{"formula": "B82-Zr₂Al", "xc": "DFT (PBEsol)", "E_f [eV/atom]": -0.37}
{"formula": "rhombohedral MoWB₄", "sg": "R3m", "case": "1/1 SL", "xc": "DFT (PBEsol)", "E_f [eV/atom]": -0.44}
{"formula": "MnFeCoGa", "sg": "I-4m2", "case": "3 + 3 superlattice", "xc": "DFT (PBEsol)", "remark": "doubtful", "E_f [eV/atom]": -0.15}
{"formula": "La2Rh2B2CN", "sg": "P4mm", "case": "1 + 1 superlattice", "xc": "r2SCAN meta-GGA", "E_f [eV/atom]": -0.94}
{"formula": "orthorhombic ZrPtSi₂", "sg": "Cmcm", "xc": "vdW-DF2", "remark": "doubtful: it includes the strain energy of another functional's geometry", "E_f [eV/atom]": -0.46}
{"formula": "tetragonal Zr₈Cu₂AsP", "sg": "P422", "case": "1/1 SL", "xc": "optB86b-vdW", "remark": "doubtful: it includes the strain energy of another functional's geometry", "E_f [eV/atom]": -0.55}
{"formula": "orthorhombic ZrTiTa₂V₄Ge₄", "sg": "Pmm2", "case": "1/1 SL", "xc": "MS2", "remark": "doubtful: it includes the strain energy of another functional's geometry", "E_f [eV/atom]": -0.60}
{"formula": "WRh2Cu", "sg": "I4/mmm", "xc": "AM05", "remark": "doubtful: it includes the strain energy of another functional's geometry", "E_f [eV/atom]": -0.14}